{"compound": "FeNbTa", "space_group": "Imma", "method": "SG4", "calculated energy gap [eV]": 0.00}
{"compound": "Al₄CaSrO₈", "space_group": "Pm", "method": "PBE0", "calculated energy gap [eV]": 7.37}
{"compound": "InCuGeS₄", "space_group": "I4̄", "method": "DD-RSH-CAM", "calculated energy gap [eV]": 2.90}
{"compound": "NbInO₄", "space_group": "P2₁2₁2", "method": "revTPSS", "calculated energy gap [eV]": 2.36}